DFT results

| Crystal | System | Functional | Remark | Result |
|---|---|---|---|---|
| Sc-doped, O-deficient Pca2_1 HfO2 with Sc on 6.25% of cation sites and O vacancies on 1.56% (charge-compensating) plus 1.56% (uncompensated) of the O sites | stress-free, one quasi-random Hf30Sc2O62 cell, uniform polarization reversal through the tetragonal structure | r2SCAN+rVV10 | - | VTS per cation 33.04 Å³; computed band gap Eg (at the transition state) 1.78 eV |
| HfO2 in the tetragonal P42/nmc phase with 3.12% anion-site N substitution and compensating vacancies on 1.56% of the O sites | clamped to the polar phase's (111) plane at +2% biaxial strain, in its own lowest orientation, Hf32O61N2 cell | r2SCAN+rVV10 | the tetragonal cell is distorted, and is tetragonal only on average | unit-cell volume per cation site 33.44 Å³; average in-plane stress (positive = tensile, negative = compressive) 2.5 GPa |
| antipolar orthorhombic (Pbca) ZrO2 with In on 6.25% of the cation sites and Nb on 6.25% of the cation sites | stress-free, one quasi-random Zr28In2Nb2O64 cell | r2SCAN+rVV10 | - | unit-cell volume per cation site 33.52 Å³ |
| wurtzite AlN with Gd on 16.7% of the cation sites | (0001) film at +1% biaxial strain, one quasi-random Al40Gd8N48 cell, uniform polarization reversal through the layered hexagonal structure | r2SCAN+rVV10 | 4f levels left out | VTS per cation 21.53 Å³; c/a (TS) 1.436; computed band gap Eg (at the transition state) 2.32 eV |
| wurtzite AlN alloyed with B at 4.17% of the cation sites | (0001) film at +2% biaxial strain, one quasi-random Al46B2N48 cell | r2SCAN+rVV10 | - | unit-cell volume per cation site 20.89 Å³; c/a ratio 1.553; mean wurtzite u value 0.3868; average in-plane stress (positive = tensile, negative = compressive) 9.1 GPa |
| wurtzite AlN alloyed with Lu at 50% of the cation sites | stress-free, one quasi-random Al24Lu24N48 cell, lowest unconstrained path found for polarization reversal in 48 formula units | r2SCAN+rVV10 | - | VTS per cation 26.03 Å³; c/a (TS) 1.406; computed band gap Eg (at the transition state) 2.24 eV |
| polar orthorhombic (Pca21) HfO2 with Ti on 6.25% of the cation sites | (111) film at -1% biaxial strain, one quasi-random Hf30Ti2O64 cell | r2SCAN+rVV10 | - | unit-cell volume per cation site 32.41 Å³; average anion off-centring along the polar direction, relative to the fluorite sites 0.294 angstrom; average in-plane stress (positive = tensile, negative = compressive) -4.4 GPa |
| wurtzite GaN with Sc on 8.33% of the cation sites | (0001) film at -3% biaxial strain, one quasi-random Ga44Sc4N48 cell, uniform polarization reversal through the layered hexagonal structure | r2SCAN+rVV10 | - | VTS per cation 24.34 Å³; c/a (TS) 1.870; computed band gap Eg (at the transition state) 2.15 eV |
| tetragonal P42/nmc phase of ZrO2 in which strontium replaces 6.25% of the cations, filling consecutive cation planes normal to the polar phase's b axis one at a time, and 3.12% of the oxygen atoms are removed for charge balance | stress-free, Zr30Sr2O62 cell | r2SCAN+rVV10 | - | unit-cell volume per cation site 33.94 Å³ |
| wurtzite GaN with Zn on 12.5% of the cation sites and Hf on 12.5% of the cation sites | stress-free, one quasi-random Ga36Zn6Hf6N48 cell | r2SCAN+rVV10 | - | unit-cell volume per cation site 23.66 Å³; c/a ratio 1.604; mean wurtzite u value 0.3812 |
| layered hexagonal (held flat) GaN with Ca on 4.17% of the cation sites and Si on 4.17% of the cation sites | stress-free, one quasi-random Ga44Ca2Si2N48 cell | r2SCAN+rVV10 | - | unit-cell volume per cation site 22.29 Å³; c/a ratio 1.402 |
| P42/nmc-phase HfO2 whose cation sites are 3.12% Mg and whose O sites are 1.56% vacant, the vacancies compensating the dopant | stress-free, one quasi-random Hf31MgO63 cell | r2SCAN+rVV10 | - | unit-cell volume per cation site 32.95 Å³ |
| polar orthorhombic (Pca21) ZrO2 with Ca on 3.12% of the cation sites and compensating vacancies on 1.56% of the O sites | (001) film at -2% biaxial strain, one quasi-random Zr31CaO63 cell | r2SCAN+rVV10 | - | unit-cell volume per cation site 33.17 Å³; average anion off-centring along the polar direction, relative to the fluorite sites 0.291 angstrom; average in-plane stress (positive = tensile, negative = compressive) -9.4 GPa |
| wurtzite AlN alloyed with Cr at 33.3% of the cation sites | stress-free, one quasi-random Al32Cr16N48 cell | r2SCAN+rVV10 | - | unit-cell volume per cation site 21.34 Å³; c/a ratio 1.538; mean wurtzite u value 0.3930; total magnetization of the cell, spin only, initialized ferromagnetically 48 Bohr magnetons |
| Al0.75Sc0.25N with 16.7% cation-site Y doping in the layered-hexagonal (h-BN-type) phase, layers held planar | clamped to the wurtzite phase's (0001) plane at +2% biaxial strain, one quasi-random Al28Sc12Y8N48 cell | r2SCAN+rVV10 | - | unit-cell volume per cation site 23.04 Å³; c/a ratio 1.332; average in-plane stress (positive = tensile, negative = compressive) -10.2 GPa |
| antipolar orthorhombic (Pbca) Hf0.5Zr0.5O2 with Sc on 6.25% of the cation sites, compensating vacancies on 1.56% of the O sites and uncompensated vacancies on 3.12% of the O sites | stress-free, one quasi-random Hf15Zr15Sc2O61 cell | r2SCAN+rVV10 | - | unit-cell volume per cation site 33.15 Å³ |
| ZrO2 + 9.38 at.% Ca (cation basis), orthorhombic Pbca, antipolar, with 4.69% of O sites empty to balance the dopant charge | stress-free, one quasi-random Zr29Ca3O61 cell | r2SCAN+rVV10 | - | unit-cell volume per cation site 34.14 Å³ |
| rock salt-type AlN:Yb (16.7% of cations) | stress-free, one quasi-random Al40Yb8N48 cell | r2SCAN+rVV10 | - | unit-cell volume per cation site 18.52 Å³ |
| wurtzite AlN with La on 8.33% of the cation sites | (0001) film at -1% biaxial strain, one quasi-random Al44La4N48 cell | r2SCAN+rVV10 | - | unit-cell volume per cation site 21.91 Å³; c/a ratio 1.622; mean wurtzite u value 0.3799; average in-plane stress (positive = tensile, negative = compressive) -4.2 GPa |
| polar orthorhombic (Pca21) ZrO2 with Ti on 6.25% of the cation sites | clamped to the polar phase's (111) plane at -2% biaxial strain, in its own lowest orientation, one quasi-random Zr30Ti2O64 cell | r2SCAN+rVV10 | - | unit-cell volume per cation site 32.79 Å³; average in-plane stress (positive = tensile, negative = compressive) -8.1 GPa |
| polar orthorhombic (Pca21) Hf0.5Zr0.5O2 with Ti on 6.25% of the cation sites | clamped to the polar phase's (111) plane at -2% biaxial strain, in its own lowest orientation, one quasi-random Hf15Zr15Ti2O64 cell | r2SCAN+rVV10 | - | unit-cell volume per cation site 32.42 Å³; average in-plane stress (positive = tensile, negative = compressive) -8.4 GPa |
| wurtzite AlN alloyed with Sc at 8.33% of the cation sites | (0001) film at +2% biaxial strain, one quasi-random Al44Sc4N48 cell, uniform polarization reversal through the layered hexagonal structure | r2SCAN+rVV10 | - | VTS per cation 19.21 Å³; c/a (TS) 1.348; computed band gap Eg (at the transition state) 3.02 eV |
| vacancy-compensated Ga-doped Hf0.5Zr0.5O2 (monoclinic, P21/c) with 6.25% Ga on cation sites and 1.56% vacancies on O sites | clamped to the polar phase's (001) plane at +1% biaxial strain, in its own lowest orientation, one quasi-random Hf15Zr15Ga2O63 cell | r2SCAN+rVV10 | - | unit-cell volume per cation site 34.24 Å³; average in-plane stress (positive = tensile, negative = compressive) -3.6 GPa |
| zinc blende AlN doped with Zr on 12.5% of cation sites, charge-compensated by cation vacancies on 4.17% of cation sites | stress-free, one quasi-random Al40Zr6N48 cell | r2SCAN+rVV10 | - | unit-cell volume per cation site 21.79 Å³ |